tetragonal Fr3Sr2F7 [I4/mmm, no. 139] by r2SCAN + spin-orbit coupling → energy separation of the spin-split valence bands 0.00 meV, spin-splitting parameter α of the valence band 0.00 eV Å, conduction-band spin splitting Δc 0.00 meV, k-linear conduction-band spin-splitting coefficient 0.00 eV Å
CsLiZnPo2 [I-4m2] by r2SCAN + spin-orbit coupling → energy separation of the spin-split valence bands 3 meV, spin-splitting parameter α of the valence band 0.34 eV Å, conduction-band spin splitting Δc 5 meV, k-linear conduction-band spin-splitting coefficient 0.47 eV Å
C4H6N2O [C2/c] by r2SCAN + spin-orbit coupling → energy separation of the spin-split valence bands 0.00 meV, spin-splitting parameter α of the valence band 0.00 eV Å, conduction-band spin splitting Δc 0.00 meV, k-linear conduction-band spin-splitting coefficient 0.00 eV Å
monoclinic La2Si2O7 (lanthanum pyrosilicate) [P21/c, no. 14] by r2SCAN + spin-orbit coupling → energy separation of the spin-split valence bands 0.00 meV, spin-splitting parameter α of the valence band 0.00 eV Å, conduction-band spin splitting Δc 0.00 meV, k-linear conduction-band spin-splitting coefficient 0.00 eV Å
monoclinic Ba2Ta6O15(SeO3)2 [C2/m, no. 12] by r2SCAN + spin-orbit coupling → energy separation of the spin-split valence bands 0.00 meV, spin-splitting parameter α of the valence band 0.00 eV Å, conduction-band spin splitting Δc 0.00 meV, k-linear conduction-band spin-splitting coefficient 0.00 eV Å
monoclinic C12H22CaO14 (calcium D-gluconate) [C2, no. 5] by r2SCAN + spin-orbit coupling → energy separation of the spin-split valence bands 0.00 meV, conduction-band spin splitting Δc 0.00 meV
triclinic C7H10NO6P [P-1, no. 2] by r2SCAN + spin-orbit coupling → energy separation of the spin-split valence bands 0.00 meV, spin-splitting parameter α of the valence band 0.00 eV Å, conduction-band spin splitting Δc 0.00 meV, k-linear conduction-band spin-splitting coefficient 0.00 eV Å
orthorhombic Mg3PN [Pnma, no. 62] by r2SCAN + spin-orbit coupling → energy separation of the spin-split valence bands 0.00 meV, spin-splitting parameter α of the valence band 0.00 eV Å, conduction-band spin splitting Δc 0.00 meV, k-linear conduction-band spin-splitting coefficient 0.00 eV Å